r2SCAN gives Bi4Cd3Ba2 (Cmce, no. 64) a ΔEf of -0.59 eV atom⁻¹.
r2SCAN predicts that Al2GaPd5 (I4/mmm, no. 139) has a ΔEf of -0.72 eV atom⁻¹.